reaction Ir(acac)3* → Ir(CH3C(O)CC(CH3)O)(acac)2* + H* on Ir(111) precovered with 1.9 acac per nm², 1.61 nm² cell, acac: acetylacetonate; harmonic transition-state theory on optB88-vdW//rev-vdW-DF2 (remark: the same calculation in rev-vdW-DF2 missed its lab check on clean surfaces' barriers; the barrier may be too high, as the path starts above the reactants' lowest state; any barrier to entering the layer is left out; may be too fast, as any rise to the separated fragments isn't counted); log10 γ (reaction probability per gas-phase collision with the surface, no blocking by the layer, 300 °C) -7.1
the reaction Rh(C2H4)2(Cp)* → Rh(C2H4)(Cp)* + C2H4* on Rh(111) precovered with 3.8 NH per nm², 1.57 nm² cell; harmonic transition-state theory on rev-vdW-DF2 (remark: this method missed its lab check on clean surfaces' barriers; any barrier to entering the layer is left out; only an estimate, as no saddle converged; may be too fast, as any rise to the separated fragments isn't counted); log10 γ (reaction probability per gas-phase collision with the surface, no blocking by the layer, 300 °C) -4.0
the reaction Ru(EtCp)(dmpd)* → Ru(EtCp)* + dmpd* on Ru(0001) precovered with 1.3 dmpd per nm², 1.59 nm² cell, dmpd: 2,4-dimethylpentadienyl; harmonic transition-state theory on RPBE//rev-vdW-DF2 (remark: any barrier to entering the layer is left out; only an estimate, as no saddle converged; may be too fast, as any rise to the separated fragments isn't counted); log10 γ (reaction probability per gas-phase collision with the surface, no blocking by the layer, 300 °C) -31.6
reaction Mo(CH2CHCH2)Cp(CO)2* → MoCp(CO)2* + CH2CHCH2* on Mo(110) precovered with 1.7 (Cp) per nm², 1.75 nm² cell; harmonic transition-state theory on r2SCAN+rVV10//rev-vdW-DF2 (remark: the same calculation in rev-vdW-DF2 missed its lab check on clean surfaces' barriers; no saddle, as the path falls straight to the products; may be too fast, as any rise to the separated fragments isn't counted); log10 γ (reaction probability per gas-phase collision with the surface, no blocking by the layer, 300 °C) 0.0
reaction Cu(acac)2* → Cu(acac)* + acac* on Al-terminated θ-CuAl2(001) precovered with 2.7 C2H5 per nm², 1.83 nm² cell, acac: acetylacetonate; harmonic transition-state theory on RPBE//rev-vdW-DF2 (remark: the saddle has no imaginary mode on a rigid slab; the surface itself rearranges; may be too fast, as any rise to the separated fragments isn't counted); log10 γ (reaction probability per gas-phase collision with the surface, no blocking by the layer, 300 °C) 0.0